Computed values

With PET-OMat-S (machine-learned potential), we obtain for SrSn2Te3 (Immm) a heat of formation of -0.76 eV atom⁻¹.
With LDA, we obtain for MoRu₃Co₂ (P6̄m2) a mean density of states in a window of roughly ±0.2 eV centred on EF of 1.201 states/eV per atom, a near-EF spin polarization of 3.94 %, a largest atomic spin magnetic moment of 0.844 Bohr magnetons, a magnetocrystalline anisotropy energy E_MCA (positive favors an easy axis) of 0.008 meV/atom, a MCA energy density (+ easy axis, − easy plane) of 0.098 MJ/m³ and an orbital magnetic moment of the most magnetic element of 0.055 Bohr magnetons.
With AM05, we obtain for Pt7Ni (Fm-3m) (spins ferromagnetic) a mean density of states in a window of roughly ±0.4 eV centred on EF of 1.454 states/eV per atom, a near-EF spin polarization of -21.14 % and a largest atomic spin magnetic moment of 0.880 Bohr magnetons.
Calculations on Fe₂Ir₄Ni₃ (C2/m) with PET-OMat-S (machine-learned potential) (remark: not the ground state) yield an incompressibility of 188 GPa.
With PBEsol, we obtain for MgCd2Zn2O5 (P1) (P1 order) a heat of formation of -1.52 eV atom⁻¹.
Calculations on Ag₅BiO₅ (C2/m) (+1.6% biaxial strain in the (001) plane) with r2SCAN yield a longest O bond length in the first coordination shell of 2.463 Å and a (001) out-of-plane strain of -1.770 %.
With r2SCAN, we obtain for CoNi2Cu5 (C2/m) a mean density of states in a window of roughly ±0.2 eV centred on EF of 0.729 states/eV per atom, a near-EF spin polarization of -55.06 % and a largest atomic spin magnetic moment of 1.975 Bohr magnetons.
Calculations on Ca₆MoWO₁₂ (R3̄) (+3% uniaxial strain along [11-20], other dimensions held) with PET-OMAD-S (machine-learned potential) yield a strain energy of 7.087 meV/atom and a σ (uniaxial, tension positive) of 5.445 GPa.
With PBEsol, we obtain for Cr₃VAl₄ (P4/mmm) a magnetization M of 1.04 μB per atom.
Calculations on Ag₃SH₂ (Immm) (on the lattice of Ag3SF2) with r2SCAN yield a mean nearest-neighbour distance of 2.120 Å and a mean bond length between the H site and its 4 nearest neighbours of 2.227 Å.
With WC, we obtain for Mg₆Te₅Se (C2/m) (remark: doubtful) an average electron effective mass of 0.21 m₀.
Calculations on CrInTe₄ (P2/m) with HSE06 yield a computed band gap of 0.00 eV.
Calculations on SrB2O3F2 (P31m) with WC yield a volume per atom of 9.7 Å3/atom.
Calculations on RbCuMnTe₂ (I4̄m2) (+2.4% uniaxial strain along [001]) with r2SCAN yield a largest atomic spin magnetic moment of 4.314 Bohr magnetons, a strain energy of 1.469 meV/atom and a σ (uniaxial, tension positive) of 0.727 GPa.
Calculations on Sc₅SiSeS₃ (Cm) (-3.6% biaxial strain in the (010) plane) with r2SCAN yield a longest Si bond length in the first coordination shell of 2.688 Å and a (010) out-of-plane strain of 1.062 %.
Calculations on K2NiF4-type calcium orthogermanate with LDA yield an average electron effective mass of 0.43 m₀.